At the PBE+D3(BJ) level, a two-dimensional crystal of ordered W<sub>0.5</sub>Mo<sub>0.5</sub>Se<sub>2</sub> [C2/m, monoclinic] (thickness of 2 layers) shows a mean distance to the nearest neighbour of 2.533 Å, a height between the outermost atoms of 9.760 Å and a mean spacing of the layers of 6.397 Å. According to DFT-PBEsol, a thin film exposing the (110) face of LaSe (lanthanum monoselenide) (approx. thickness 8 Å, Pb instead of the outermost La) has a mean distance to the nearest neighbour of 2.962 Å, a height between the outermost atoms of 6.749 Å and a distance from a replaced site to the nearest atom of the rest of the film of 3.011 Å. At the DFT (LDA) level, the (101) face of TlSe (thallium monoselenide) [I4/mcm, tetragonal] (7.8 Å thick) shows a mean distance to the nearest neighbour of 2.721 Å, a distance between the film's outermost nuclei of 5.794 Å and a shortest distance between two atoms of 2.482 Å. At the PBE+D3(BJ) level, a two-dimensional crystal of HfZr<sub>2</sub>S<sub>6</sub> [C2/m, monoclinic] (1L) shows a mean distance to the nearest neighbour of 2.551 Å, a height between the outermost atoms of 2.923 Å, a lattice constant a of 3.635 Å and a lattice constant b of 18.88 Å. At the DFT-PBEsol level, the (100) surface of Hf2CSi [Pmn21] (9.6 Å film) shows a mean distance to the nearest neighbour of 2.267 Å, a distance between the film's outermost nuclei of 9.055 Å and a shortest distance between two atoms of 2.063 Å. According to DFT-PBEsol, the InGa<sub>2</sub>AlSb<sub>4</sub>(11-20) surface [P3m1, trigonal] (8.8 Å thick) has a mean distance to the nearest neighbour of 2.659 Å, a distance between the film's outermost nuclei of 7.597 Å and a shortest distance between two atoms of 2.607 Å. At the DFT-PBEsol level, the (100) surface of HfTiO4 [Pmn21] (5.8 Å film) shows a mean distance to the nearest neighbour of 1.836 Å, a distance between the film's outermost nuclei of 5.121 Å and a shortest distance between two atoms of 1.803 Å. At the DFT (LDA) level, the AlIr(11-20) surface [R-3m, rhombohedral] (4.2 Å thick) shows a mean distance to the nearest neighbour of 2.564 Å, a distance between the film's outermost nuclei of 2.914 Å and a shortest distance between two atoms of 2.537 Å.